Simulation summary

compound & space group & system & functional & result \\
\hline
Pb$_4$CaS$_5$ & Immm, no. 71 & (001)-oriented surface, 10.4 Å thick layer & HSEsol & EA 3.55 eV \\
In$_2$ZnSe$_4$ & P$\bar{4}$2m, no. 111 & - & r²SCAN & effective mass of electrons 0.14 m₀ \\